compound & symmetry & case & method & first inflection of the O K edge with a whole hole [eV] & first peak of the O K edge with a whole hole [eV] & cross-section at the first peak of the O K edge with a whole hole [Mb] & tallest peak of the O K edge with a whole hole [eV] \\
\hline
In2Si2O7 & C2/m & element: O, hole: whole & r2SCAN, with a whole hole & 533.0 & 533.6 & 0.571 & 537.6 \\
Ca4PdO6 & R-3c & element: O, hole: whole & r2SCAN, with a whole hole & 529.3 & 529.7 & 0.878 & 535.4 \\